DFT results

When an O atom (bonded to 3 Zn; 3.12 Å from the defect) at an O vacancy (charge 0; the missing O was bonded to 1 In, 2 Ga and 1 Zn; nearest metals Ga at 1.6 Å, In at 1.6 Å, Zn at 1.9 Å, Ga at 3.2 Å and Ga at 3.2 Å) in amorphous In-Ga-Zn-O (In:Ga:Zn = 1:2:1) is calculated with DFT-r2SCAN (remark: not checked against measurements; a learned potential made the glass; includes a lasting rearrangement of the glass; with the core hole its sign may differ), the initial-state O 1s binding-energy shift (relative to its element's mean in the defect-free film) is -0.63 eV and the initial-state O 1s binding-energy shift (relative to the same atom without the defect) is 0.09 eV.

We ran HSE06//r2SCAN+rVV10 on the initially bare β-Si3N4(10-10) surface at an adsorbed Cl coverage of 6.0 nm⁻² (simulation cell with a 1.32 nm² cross-section parallel to the surface) (remark: a rebuilt layer, which a real surface needn't reach) and found that its highest occupied level of the slab's upper half (relative to vacuum) is -7.05 eV and its lowest unoccupied level of the slab's upper half (relative to vacuum) is -2.78 eV.

We ran B3LYP-D4/C-PCM with no outer waters on Ga(OH)2(H2O)4⁺ (aq) (oct., spin mult. 1) and found that its highest harmonic wavenumber is 3819 cm-1.

We ran harmonic transition-state theory on rev-vdW-DF2 on SiCl2F* → SiClF* + Cl* on the Si-terminated NiSi2(111) surface (remark: this method missed its lab check on barriers) and found that its log10 of the forward rate constant in s⁻¹ (200 °C) is 4.1, its log10 of the forward rate constant in s⁻¹ (300 °C) is 5.5, its log10 of the forward rate constant in s⁻¹ (400 °C) is 6.6 and its log10 of the backward rate constant in s⁻¹ (300 °C, per site at unit coverages) is 6.2.

When ZnO (hexagonal, P63mc) with 6.25% Nb occupancy on the Zn site (2.6×10²¹ cm⁻³) (periodic neutral impurities, r2SCAN lattice of the undoped host, spin-orbit coupling neglected) is calculated with HSE06 on r2SCAN geometries (remark: not checked against measurements), the band velocity relative to the undoped band's (corrected for the array's band folding, at the Fermi surface) is 1.01, the spectral weight kept by the unfolded band (at the Fermi surface) is 93 %, the share of the band on Nb (at the Fermi surface) is 3.3 % and the share of the band on the replaced atom before doping (at the Fermi surface) is 2.7 %.

When the reactant adduct of the vapor-phase abstraction step NbCl5 + SiCl3 → NbCl4 + SiCl4 (2S+1 = 2) is calculated with ωB97X-D3(BJ), the entropy at 298 K and 1 bar relative to the separated reactants is -158.7 J/(mol K), the Nb-Cl distance (additional bond between the two reactants) is 2.86 Å, the Nb-Cl Mayer bond order (additional bond between the two reactants) is 0.34, the total Hirshfeld charge on the first reactant's atoms is -0.06 e and the net spin population on the first reactant's atoms is 0.10.

We ran DD-PBE0 on HSE06 geometries on a Si_i center in elemental silicon (charge -1, spin 1/2, about C2v symmetry, nucleus: Si with 4 Si at 2.36 Å, 5.37 Å from the atom with the most spin, mean of 4 alike) (remark: probably depends on the cell's size; sensitive to the k-mesh) and found that its net spin on the atom (in its Voronoi cell) is 0.003 electrons.

We ran rev-vdW-DF2//r2SCAN+rVV10 on dicobalt hexacarbonyl tert-butylacetylene adsorbed on a free monolayer of WSe2 (intact molecule, surface coverage 0.66 nm^-2) (remark: not checked against measurements) and found that its adsorption energy (negative if bound) is -0.70 eV.

When the reaction SiH4(g) → SiH3* + H* (dissociative adsorption) at the two atoms of one dimer (bare Ge and bare Ge) on clean Ge(001)-2×1, strained by +1.5% in its plane (2.64 nm² cell) is calculated with rev-vdW-DF2//r2SCAN+rVV10 (remark: r2SCAN+rVV10 missed its lab check on barriers), the activation barrier (from the adsorbed state) is 0.64 eV, the transition-state energy (relative to the separated reactants) is 0.35 eV, the reverse barrier is 1.52 eV and the overall barrier (largest rise from any state to a later one) is 0.64 eV.

We ran RPBE + transition-state theory with r2SCAN vibrations on Ti_Si–V_Si defect complex in pentatitanium trisilicide [P63/mcm] (remark: the same calculation in r2SCAN missed its lab check on diffusion in compounds; a lower path may exist) and found that its log10 of the defect's own diffusion coefficient in cm²/s at 300 °C (in the basal plane) is -28.5.

We ran ωB97M-V//ωB97X-D3(BJ) (ωB97X-V for some structures) on the gas-phase oxidative addition MoCp(CO)(NO) + CH3OH → MoH(CH3O)Cp(CO)(NO) (remark: this method missed its lab check on transition metals' reaction enthalpies) and found that its reaction enthalpy at 298 K is -84.5 kJ/mol, its Gibbs energy of reaction at 100 °C and 1 bar is -19.6 kJ/mol, its Gibbs energy of reaction at 200 °C and 1 bar is -2.0 kJ/mol, its Gibbs energy of reaction at 300 °C and 1 bar is 15.5 kJ/mol and its Gibbs energy of reaction at 400 °C and 1 bar is 32.8 kJ/mol.

We ran r2SCAN on r2SCAN+rVV10 geometries on a Ru atom (in O4Ru; bonded to 4 O, and to 2 Mo of the surface) of reacted RuO4 (split into O3Ru (on Mo) and O (on Mo)) on (110) surface of molybdenum with a 2×1 superstructure of oxygen in threefold hollows at half-monolayer coverage (surface coverage 0.89 nm⁻²) (remark: other products may be lower) and found that its Bader charge of Ru (ground state) is 1.21 e, its Bader charge of Ru (with the core hole, counting its charge) is 0.85 e and its adsorbate's gain of Bader electrons with the core hole (which overstates the charge transfer) is 1.12.

When a single bromine atom on a suspended graphene membrane with one carbon atom missing is calculated with r2SCAN+rVV10 (remark: r2SCAN+rVV10 missed the one such barrier measured), the energy relative to the free atom (at the transition state for passing through) is 3.06 eV and the energy relative to ½ Br2 (at the transition state for passing through) is 4.22 eV.

When Ge–S oxidation by Br2(aq) in GeS2 modeled as the GeH2(OH)-SGeH3 cluster (3 extra explicit H2O, [etchant] = 1 M, multistep oxidation, not the lowest path found) is calculated with r2SCAN-D4/SMD//B3LYP-D4 (remark: this method missed its lab check; rough, as a constrained structure stands in for a saddle; the vibrations don't confirm a saddle), the Gibbs energy barrier at 25 °C (largest rise from the reactants or any minimum reached first) is 32.7 kJ/mol.

When an O atom (bonded to H and C, and to Hf of the surface) of intact adsorbed CF3COOH on a-HfO2 (6.7 OH/nm²) (surface coverage 0.84 nm⁻²) is calculated with r2SCAN ΔSCF on r2SCAN+rVV10 geometries (remark: not checked against measurements; one small patch, and a learned potential made the glass; at best metastable, as a reacted form is lower; a bond of the surface opens), the core-level O 1s binding-energy shift (relative to O bonded to H and C in gaseous CF3COOH) is -3.75 eV, the initial-state part of the O 1s shift (relative to O bonded to H and C in gaseous CF3COOH) is -1.70 eV and the final-state (screening) part of the O 1s shift (relative to O bonded to H and C in gaseous CF3COOH) is -2.05 eV.

We ran PBE0-D3(BJ)//ωB97X-D3(BJ) on gaseous GaMe(hfac)⁻ (triplet, anion of: (hexafluoroacetylacetonato)(methyl)gallium) (remark: the singlet is spin-contaminated, so the true gap is probably about twice this; a ground state's spin is unsure) and found that its electronic energy of the singlet relative to the triplet is 0.03 eV.

When the reaction Ti(N(CH3)2)2(NH3)(Cp)* → Ti(N(CH3)2)2(NH2)(Cp)* + H* on N/Ti-terminated TiN(100) is calculated with rev-vdW-DF2 (remark: this method missed its lab check; the barrier may be too low, as DFT didn't follow the whole path), the activation barrier from the adsorbed reactant is 0.96 eV.

We ran DFT-HSE06 on an O vacancy in amorphous In-Ga-Zn oxide (In:Ga:Zn = 1:3:6) (mean over 12 sites with 1 Ga + 3 Zn around the O site, Fermi level at the conduction band minimum, against ½O2) (remark: a learned potential made the glass; not checked against measurements; some of its traps are shallow in r2SCAN, and may ionise in a larger cell) and found that its formation energy (charge 0) is 3.76 eV.

When the reaction CH3CC* → CH2CC* + H* on Al/Sc-terminated Al3Sc(111) is calculated with RPBE//rev-vdW-DF2, the activation barrier from the adsorbed reactant is 0.90 eV.

When the gas-phase reaction RuCl3 + H2 → RuHCl2 + HCl is calculated with ωB97M(2)//PBE0-D3(BJ) (remark: not checked against measurements; oxidative addition wasn't searched), the activation enthalpy at 298 K (one step, from separated reactants) is 57.0 kJ/mol.

When one HF molecule in a-SiO2 with a low mass density (static, min.-energy site, 1 cell, d(center–nearest atom) = 2.49 Å in pristine glass, min. contact d(H···O) = 1.59 Å) is calculated with r2SCAN+rVV10 (remark: the glass is a bond-switching model), the Bader charge of the molecule is -0.05 e, the bond length in the molecule is 0.961 Å, the largest displacement of an atom of the glass is 0.12 Å and the strain energy of the glass is 0.10 eV.

We ran transition-state theory on rev-vdW-DF2//r2SCAN+rVV10 on MoF6 adsorbed on bare (100) face of copper (cell footprint 1.01 nm²) (remark: this method missed its lab check on desorption) and found that its Arrhenius activation energy of molecular desorption (250 °C) is 1.04 eV, its log10 of the rate constant of molecular desorption in s⁻¹ (150 °C) is 2.8, its log10 of the rate constant of molecular desorption in s⁻¹ (250 °C) is 5.2, its log10 of the rate constant of molecular desorption in s⁻¹ (350 °C) is 6.8 and its log10 of the rate constant of molecular desorption in s⁻¹ (450 °C) is 7.9.

When an O atom (bonded to 1 In and 2 Ga at 1.83 to 2.25 Å) in InGaZnO4 (amorphous, low density, 5.53 g/cm³) (defect-free, melt-quenched sample 5) is calculated with LAK on r2SCAN geometries (remark: such values missed their lab check; a learned potential made the glass), the quadrupole coupling C_Q of ¹⁷O is 4.60 MHz.

We ran ωB97X-D3(BJ) on gaseous FeBr2(CO)4⁻ (doublet, anion of: dibromotetracarbonyliron) and found that its Hirshfeld charge on the Fe atom is -0.08 e, its Hirshfeld charge on each Br atom is -0.51 e, its Hirshfeld charge on each carbonyl ligand is 0.02 e, its Hirshfeld spin population on the Fe atom is 0.98, its Hirshfeld spin population on each Br atom is 0.08 and its Hirshfeld spin population on each carbonyl ligand is -0.04.

When wurtzite Al0.75Sc0.25N with Hf on 12.5% of the cation sites and compensating vacancies on 4.17% of the cation sites (stress-free, one quasi-random Al28Sc12Hf6N48 cell, single domain) is calculated with r2SCAN+rVV10 (remark: not checked against measurements), the elastic constant C11 is 286 GPa, the elastic constant C12 is 161 GPa, the elastic constant C13 is 126 GPa, the elastic constant C33 is 194 GPa and the elastic constant C44 is 112 GPa.

We ran HSEsol on As on Ge's site next to a vacancy of Ge in rutile GeO2 [P42/mnm] (in its lowest form at each charge) (remark: not checked against measurements) and found that its lowest principal value of the elastic dipole (positive if it expands the crystal) (charge -3, Fermi level at the valence band top) is 2.9 eV, its middle principal value of the elastic dipole (positive if it expands the crystal) (charge -3, Fermi level at the valence band top) is 8.4 eV and its highest principal value of the elastic dipole (positive if it expands the crystal) (charge -3, Fermi level at the valence band top) is 12.6 eV.

When the reaction 2 Ru(C6H6)(chd)(g) + 6 SiH3Cl(g) → Ru2Si3(s) + 2 C6H6(g) + 3 SiCl2(g) + 6 C2H2(g) + 11 H2(g) (chd: 1,3-cyclohexadiene) is calculated with ωB97M-V with measured sublimation enthalpies and rev-vdW-DF2's formation energy of the solid (remark: this method missed its lab check), the reaction enthalpy at 298 K is 10.83 eV.

We ran RPBE//rev-vdW-DF2 on CH3CH(CH3)NCCH2(a) → CH3CH(CH3)N(a) + CH2C(a), NiAl(110), Al/Ni termination and found that its activation barrier from the adsorbed reactant is 1.17 eV and its energy of the transition state relative to the gas-phase reactant is 0.78 eV.

We ran DFT-r2SCAN on an O atom (neighbours In at 2.14 Å (which has 5 O), In at 2.19 Å (6 O), In at 2.23 Å (6 O), In at 2.26 Å (6 O); 2.36 Å from the defect) at an O vacancy (charge +2; the missing O was bonded to 2 In and 1 Ga; nearest metals In at 2.1 Å, Ga at 2.5 Å, In at 2.6 Å, In at 3.2 Å and In at 3.3 Å) in amorphous In-Ga-O with In:Ga = 1:1 (remark: not checked against measurements; a learned potential made the glass; includes a lasting rearrangement of the glass; without the cell's charged background, about 0.2 eV higher per unit of positive charge; with the core hole its sign may differ) and found that its initial-state O 1s binding-energy shift (relative to its element's mean in the defect-free film) is 0.78 eV and its initial-state O 1s binding-energy shift (relative to the same atom without the defect) is 1.03 eV.

We ran optB88-vdW//rev-vdW-DF2 on CHC(ads) → C2(ads) + H(ads) on CoSi2(110) with mixed Co/Si termination (remark: the same calculation in rev-vdW-DF2 missed its lab check) and found that its activation barrier from the adsorbed reactant is 1.31 eV.

We ran scalar-relativistic PBE0 on an isolated pair of neutral Os and Pt atoms (lowest electronic state found, head-on collision, by centre-of-mass energy) (remark: not checked against measurements) and found that its distance of closest approach (at 1000 eV) is 0.775 Å and its distance of closest approach (at 3000 eV) is 0.587 Å.

We ran PBE0-D3(BJ)//ωB97X-D3(BJ) on gaseous GaMe2(vinyl) (name: dimethyl(vinyl)gallium) (remark: not checked against measurements) and found that its vertical ionization energy is 9.36 eV and its adiabatic ionization energy is 8.50 eV.